First-principles data

Crystal & Symmetry & System & Theory & Remark & Result \\
\hline
rhombohedral VSn2Se6 & R-3 & 2D slab, 2 layers & r2SCAN+D3(BJ) & not the ground state; doubtful: the cells may differ in a second way, such as a distortion that only some of them made, so their differences needn't come from the stated change & cleavage energy 0.3 J/m2 \\
ScFe2SnO6 & R3 & Sb substituting for Sn, 1 in 4 & HSE03 & doubtful: the cells may be in different spin or electronic states, so their differences needn't come from the stated change & net spin moment of the cell 3 μB \\
CaNiSi2 & P63/mmc & (11-20) surface, 5.8 Å film & r2SCAN+rVV10 & - & work function 3.9 eV \\
trigonal MgCd3Cu6Ga2 & P3m1 & - & r2SCAN meta-GGA & - & density of states within about 0.4 eV of the Fermi level 0.195 states/eV per atom; energy of mixing from Mg2Cu3Ga and Cd2Cu3Ga in the P63/mmc structure -6.867 meV/atom \\
Ta8V & I4/mmm & (100) surface, 9.7 Å film & HSE06 hybrid DFT & - & density of states within about 0.2 eV of the Fermi level 0.652 states/eV per atom \\
CsCl-type RhAl & - & - & MACE-MPA-0 (machine-learned potential) & - & bulk modulus 204 GPa \\
trigonal Ti2Mo2SSe7 & P3m1 & neutral Ti vacancy defect (Vac_Ti) (site 2 of 2), 36-atom cell & r2SCAN+D3(BJ) & - & mean outward shift of the defect site's first shell of neighbours 0.455 Å; largest shift of a host atom 1.154 Å \\
tetragonal Hf3TaRu2 & P4/mmm & - & DFT (PBEsol) & - & lattice constant a 3.205 Å; lattice constant c 10.20 Å \\
SrMgZn2 & R-3m & (11-20) surface, 6.9 Å film & r2SCAN meta-GGA & doubtful: it includes the strain energy of another functional's geometry & surface energy 0.8 J/m2 \\
zincblende InAs & - & P substituting for In (P_In), 1 in 16 & DFT (PBEsol) & - & theoretical gap between filled and empty levels 0.098 eV \\
tetragonal AgTaO3 & - & - & HSE06 hybrid DFT & - & energy of formation -2.1 eV/atom \\
orthorhombic RhGeTe & Pbca & - & optB88-vdW & doubtful: it includes the strain energy of another functional's geometry & energy of formation -0.4 eV/atom \\
tetragonal KAgC2 & P42/mmc & - & HSE06 hybrid DFT & - & volume 26 Å³/atom \\
InAl4As3Sb2 & Cm & - & MS-B86bl & doubtful: it includes the strain energy of another functional's geometry & energy of formation -0.3 eV/atom \\
orthorhombic Rb2PdO2 & Cmc21 & (0 1 0) face, 16.8 Å film & r2SCAN meta-GGA & - & electron affinity 1.3 eV \\
hexagonal ScAu5 & P-62m & (10-10) face, 17.3 Å film & HSE06 hybrid DFT & - & density of states within about 0.2 eV of the Fermi level 0.388 states/eV per atom \\